DFT results

* face-centered cubic Ir, O<sub>i</sub><sup>0</sup> center, 27-atom supercell, elemental reference states: MACE-MPA-0 (machine-learned potential) formation energy 3.77 eV
* Zr<sub>3</sub>CN<sub>2</sub> (I4/mmm), V<sub>N</sub><sup>0</sup> center, 30-atom supercell, elemental reference states: r²SCAN formation energy 3.73 eV
* Pd<sub>2</sub>SrAs<sub>2</sub> (I4/mmm), V<sub>As</sub><sup>0</sup> center, 25-atom supercell, elemental reference states: PBEsol (remark: doubtful: it includes the strain energy of another functional's geometry) formation energy 1.58 eV
* ordered Sn<sub>0.2</sub>Si<sub>0.8</sub> (Cm), V<sub>Sn</sub><sup>0</sup> center (site 1 of 2), 30-atom cell, Si-rich growth conditions: LDA (remark: doubtful: it includes the strain energy of another functional's geometry) formation energy 3.56 eV
* HfGeSi<sub>2</sub>O<sub>8</sub> (Pmm2), Ge<sub>Si</sub><sup>0</sup> center (site 2 of 4), 24-atom supercell, elemental reference states: MACE-MPA-0 (machine-learned potential) formation energy 3.12 eV
* Al<sub>9</sub>Nb<sub>2</sub>Ti (C2/m), V<sub>Al</sub><sup>0</sup> center (site 2 of 5), 36-atom supercell, elemental reference states: PBE formation energy 2.72 eV
* Ti<sub>3</sub>NbO<sub>8</sub> (Cmmm), V<sub>Ti</sub><sup>0</sup> center (site 2 of 2), 24-atom supercell, elemental reference states: optB88-vdW (remark: doubtful: it includes the strain energy of another functional's geometry) formation energy 9.45 eV
* GaN (P6<sub>3</sub>mc), V<sub>N</sub><sup>0</sup> center, (0001) biaxial strain ε = +4.5%, 36-atom cell, N-rich limit: PBE formation energy 3.31 eV
* GaAl<sub>3</sub>As<sub>3</sub>Bi (R3m), V<sub>Ga</sub><sup>0</sup> center, 32-atom supercell, elemental reference states: r²SCAN formation energy 3.09 eV
* Al<sub>6</sub>C<sub>3</sub>N<sub>2</sub> (R-3m), C<sub>Al</sub><sup>0</sup> center (next to 1 C and 3 N), 33-atom supercell, elemental reference states: PBE formation energy 5.20 eV
* Se<sub>5</sub>S (C2), S<sub>Se</sub><sup>0</sup> center (site 2 of 3), 36-atom cell, Se-rich growth conditions: PET-OMat-S+D3(BJ) (machine-learned potential) formation energy 0.02 eV
* Ta<sub>5</sub>Zr<sub>2</sub>C<sub>7</sub> (C2/m), V<sub>Zr</sub><sup>0</sup> center, 28-atom supercell, elemental reference states: PBEsol formation energy 5.80 eV
* CdHgScNa (P4mm), Sc<sub>Cd</sub><sup>0</sup> center, 32-atom supercell, elemental reference states: PBE (remark: doubtful: it includes the strain energy of another functional's geometry) formation energy 0.81 eV
* Ti<sub>2</sub>ZrC<sub>3</sub> (P-3m1), V<sub>C</sub><sup>0</sup> center (next to 3 Ti and 3 Zr), 24-atom supercell, elemental reference states: SevenNet-l3i5 (machine-learned potential) formation energy 0.56 eV
* lonsdaleite Si, H<sub>i</sub><sup>0</sup> center, 36-atom supercell, elemental reference states: PET-OMat-S (machine-learned potential) formation energy 1.30 eV
* HgZnSSe (R3m), neutral Hg-on-S antisite, 28-atom cell, from the pure elements: PET-OMat-S (machine-learned potential) formation energy 1.82 eV
* Ba2IrO4 (I4/mmm), neutral O interstitial, 35-atom cell, from the pure elements: MACE-MPA-0 (machine-learned potential) formation energy 0.38 eV
* CdAuSb (F-43m), V<sub>Sb</sub><sup>0</sup> center, 24-atom supercell, elemental reference states: PET-MAD-S 1.6 (machine-learned potential) formation energy 0.76 eV
* ordered Sn<sub>0.125</sub>Ge<sub>0.75</sub>Si<sub>0.125</sub> (P3m1), Ge<sub>Si</sub><sup>0</sup> center, 32-atom supercell, elemental reference states: PBEsol (remark: doubtful) formation energy -0.16 eV
* ε-InSe, V<sub>Se</sub><sup>0</sup> center (site 1 of 2), 32-atom cell, Se-rich growth conditions: LDA (remark: doubtful: it includes the strain energy of another functional's geometry) formation energy 2.56 eV
* ZrN (P6<sub>3</sub>/mmc), V<sub>N</sub><sup>0</sup> center, 36-atom cell, N-rich growth conditions: LDA formation energy 4.07 eV
* SnCdO<sub>3</sub> (R32), Sn<sub>Cd</sub><sup>0</sup> center, 30-atom supercell, elemental reference states: BLYP (remark: doubtful: it includes the strain energy of another functional's geometry) formation energy 0.78 eV
* SnCu<sub>4</sub>Mg (F-43m), Sn<sub>Cu</sub><sup>0</sup> center, 24-atom supercell, elemental reference states: PET-OMat-S (machine-learned potential) formation energy 1.17 eV
* NbZrSrBaO<sub>6</sub> (F-43m), V<sub>Ba</sub><sup>0</sup> center, 40-atom supercell, elemental reference states: PET-OMAD-S (machine-learned potential) formation energy 2.23 eV